r²SCAN gives AlGa2NAs2 (space group I-4m2, #119) a hole mass (harmonic mean over directions) of 0.155 m_e.
PBEsol gives Ba2SrTi3O9 (space group Cmm2) a volume of 12.4 Å³ per atom.
SevenNet-0 (machine-learned potential) predicts that Na2TaNbO6 (space group R-3) has an elastic constant C11 of 230.9 GPa, an elastic constant C12 of 79.43 GPa, an elastic constant C13 of 83.77 GPa, an elastic constant C33 of 222.9 GPa and an elastic constant C44 of -7.59 GPa.
TPSS predicts that Al2AsSb (space group P-4m2) has a lowest optical phonon at the zone centre (negative if imaginary) of 78.59 cm⁻¹.
PET-MAD-S 1.6 (machine-learned potential) predicts that zircon-type hafnium(IV) silicate (+3.6% [100] uniaxial strain) has a lowest optical phonon at the zone centre (negative if imaginary) of 148.7 cm⁻¹.
WC gives Cu3Ru (space group P-6m2, #187) (same cell size and shape as NiCu3) a density of states within about 0.2 eV of the Fermi level of 0.702 states/eV per atom and a mean Fermi velocity of 4.853 10⁵ m/s.
LDA gives AgCdSb (space group F-43m) a density of states within about 0.2 eV of the Fermi level of 0.305 states/eV per atom and a mean Fermi velocity of 9.446 10⁵ m/s.
PBEsol gives stannite copper cobalt germanium sulfide (remark: not the ground state) a density of 4.598 g/cm³, a mean distance to the nearest neighbour of 2.228 Å, a lattice constant a of 5.193 Å, a lattice constant c of 10.36 Å and a mean distance from the Co site to its 4 nearest neighbours of 2.209 Å. Experiment gives it a density of 4.3747 g/cm³ (tetragonal, X-ray density) and a = 5.306 Å (tetragonal).
PBE gives Zr2Hf2C3N (space group R-3m, #166) ((10-10)-plane biaxial strain: +0.8%) a strain normal to the (10-10) plane of -0.393 %.
r2SCAN+rVV10 predicts that WTeO3Se3 (space group Cmm2, #35) (at 4 GPa) has a density of states within about 0.2 eV of the Fermi level of 0.353 states/eV per atom.
PBE predicts that Zr2SnBaO6 (space group Pmm2, #25) has a mean electron mass of 0.79 electron masses.
PBE gives TiMoN2 (space group P-3m1) a volume of 9.9 Å³ per atom.